Q: What does r2SCAN+rVV10 give for As3La4Te (Pmmm)?
A: The volume-specific absorption cross-section σ_abs/V of a small sphere in H₂O (400–700 nm) is 9.7 μm²/μm³ and the volume-specific absorption cross-section σ_abs/V of a small sphere in H₂O (700–1350 nm) is 4.6 μm²/μm³.

Task: estimate the r2SCAN meta-GGA result for Mg5P4Sr (P-3m1).
Answer: G-modulus 35.0 GPa, elastic modulus 88.3 GPa, ν 0.26, theoretical density 2.60 g cm⁻³, incompressibility K 61.7 GPa and universal elastic anisotropy index 0.64

Q: What does r2SCAN meta-GGA give for GeSrZn (P-6m2)?
A: The imaginary part of the interband dielectric function at 0.5 eV is 13, the imaginary part of the interband dielectric function at 0.75 eV is 9.4, the imaginary part of the interband dielectric function at 1 eV is 3.9, the imaginary part of the interband dielectric function at 1.25 eV is 11, the imaginary part of the interband dielectric function at 1.5 eV is 12 and the imaginary part of the interband dielectric function at 2 eV is 21.

Task: estimate the r2SCAN+U+rVV10 result for Cl6CrK2Mn (I4/m).
Answer: number of 3p electrons per potassium atom in filled states 6.0, centre of gravity of the occupied K 3p states with respect to the top of the valence band -13.31 eV, number of 3d electrons per manganese atom in filled states 5.2, centre of gravity of the occupied Mn 3d states with respect to the top of the valence band -4.02 eV, number of 3d electrons per chromium atom in filled states 4.6 and centre of gravity of the occupied Cr 3d states with respect to the top of the valence band -1.85 eV